| formula | symmetry | system | theory | result |
|---|---|---|---|---|
| LaPN2 | No. 15 | at 600 K | r2SCAN | grain-interior phonon thermal conductivity parallel to a at 100 nm grain size 2.0 W/mK; lattice thermal conductivity along the b axis within a single 100 nm grain 1.6 W/mK; c-axis lattice thermal conductivity of a single 100 nm grain 2.1 W/mK |
| IrBa2O4 | No. 142 | at 300 K | r2SCAN | force from third-order IFCs as % of that from second-order IFCs at classical thermal displacements 19; four-phonon percentage of the total scattering rate of heat-carrying phonons 21 |